DFT results

1. W2FeB2 (space group Immm): DFT (r2SCAN) B0 318 GPa
2. Ba2TeCl2 (space group P-3m1): r2SCAN+rVV10 B0 33 GPa
3. Cu₂Ca (space group Fd-3m): DFT (r2SCAN) B0 69 GPa
4. Rh₆CaAs₄ (space group P-6m2): DFT (r2SCAN) B0 186 GPa
5. Sc₂AsTe (space group P6₃/mmc): DFT (r2SCAN) B0 80 GPa
6. ZrScN (space group P-6m2): DFT (r2SCAN) B0 124 GPa
7. TlNa₇ (space group Fm-3m): DFT (r2SCAN) B0 10 GPa
8. Sn3SiO8 (space group P3221): DFT (r2SCAN) B0 20 GPa
9. chalcopyrite MgSiP₂: r2SCAN+rVV10 B0 80 GPa
10. NiCuSbS₃ (space group P2₁2₁2₁): DFT (r2SCAN) B0 55 GPa
11. Ni2GeO4 (space group Fd-3m): DFT (r2SCAN) B0 210 GPa; vs observed: bulk modulus 203 GPa
12. AuZnF₅ (space group P-1): DFT (r2SCAN) B0 39 GPa
13. Ca3Rh4Ga4 (space group I-43m): DFT (PBEsol) B0 102 GPa
14. Sn₃GaBa₂ (space group P3m1): DFT (r2SCAN) B0 38 GPa
15. Mn₄Cu₃SrO₁₂ (space group Im-3): r2SCAN+U B0 217 GPa
16. Ba3Ag2S4 (space group C2/m): r2SCAN+rVV10 B0 51 GPa